Simulation summary

Ir(111), with a quarter layer of O in fcc hollows (2×2), C atom (in C2H5Ga; bonded to 3 H and C) of reacted GaEt3 (split into C2H5Ga (on Ir and O), C2H5 (on O) and C2H5 (on Ir)), coverage 0.98 per nm² / PBEsol ΔSCF on r2SCAN+rVV10 geometries (remark: its lab check passed, but had no case like this; other products may be lower) / C 1s XPS peak position on a Fermi-referenced binding-energy scale calibrated with one measured line 284.07 eV
β-Si3N4(0001) with 6.0 NH2 and 6.0 NH per nm², C atom (in C8H10O2Ru; bonded to 3 H and C; one of 2 alike) of the adsorbed product of the step Ru(dmbd)(CO)3 → Ru(dmbd)(CO)2* + CO (dmbd = 2,3-dimethylbutadiene), coverage 0.67 per nm² / r2SCAN ΔSCF on r2SCAN+rVV10 geometries (remark: its lab check passed, but had no case like this; the product may have lower forms) / carbon 1s ionisation energy referred to the adsorbate-free surface's vacuum level after calibration against a single measured line 289.27 eV
bare AlN(10-10), C atom (bonded to 3 H and In, and to Al of the surface; one of 2 alike) of intact adsorbed InMe3, coverage 1.08 per nm² / HSE06 ΔSCF on r2SCAN+rVV10 geometries (remark: its lab check passed, but had no case like this; partly dissociated, with a bond stretched by over 18%; at best metastable, as a reacted form is lower) / carbon 1s ionisation energy referred to the adsorbate-free surface's vacuum level after calibration against a single measured line 288.64 eV
clean Mo(110) surface, C atom (in C2H5Zn; bonded to 3 H and C) of the adsorbed product of the step ZnEt2 → ZnEt* + Et*, coverage 0.89 per nm² / PBEsol ΔSCF on r2SCAN+rVV10 geometries (remark: its lab check passed, but had no case like this; the product may have lower forms; a charge-transfer final state, so the main line may lie higher) / C 1s XPS peak position on a Fermi-referenced binding-energy scale calibrated with one measured line 284.32 eV